* unsupported (010) nanosheet comprising 6 cationic layers of orthorhombic Pca21-HfO₂, polar c axis, 1 O adsorbed as peroxide per 26 Å² cell on each surface: one-shot HSE06 on r2SCAN+rVV10 orbitals and geometries (remark: not checked against measurements; the k-mesh can miss a band edge) electron affinity (from the bulk band edge, mean of both faces) 2.30 eV
* T-phase (P42/nmc) Hf₀.₅Zr₀.₅O₂ (101) film with 10 layers of metal ions and vacuum on both sides, indices based on a 3.6 × 3.6 × 5.2 Å unit cell, layered Hf/Zr ordering, bare surfaces: one-shot HSE06 on r2SCAN+rVV10 orbitals and geometries (remark: not checked against measurements; the k-mesh can miss a band edge) electron affinity (from the bulk band edge, mean of both faces) 2.27 eV